Calculated properties

## AlH(CH3)2* dissociating into Al(CH3)2* and H* on Al/Ni-terminated NiAl (110) precovered with 2.4 1-dimethylamino-2-propoxide per square nanometre, 1.64 nm² cell, dmap: 1-dimethylamino-2-propoxide
harmonic transition-state theory on RPBE//rev-vdW-DF2 results
remark: the layer has a lower arrangement that the search missed; any barrier to entering the layer is left out; only an estimate, as no saddle converged
decadic logarithm of the reactive sticking coefficient at 300 °C in the absence of blocking by the layer: -3.5

## NH3* → NH2* + H* on Mo(321) already carrying 1.2 × 10¹⁴ C6H6/cm², A = 1.67 nm²
harmonic transition-state theory on r2SCAN+rVV10//rev-vdW-DF2 results
remark: the same calculation in rev-vdW-DF2 missed its lab check on clean surfaces' barriers; any barrier to entering the layer is left out
decadic logarithm of the reactive sticking coefficient at 300 °C in the absence of blocking by the layer: 0.0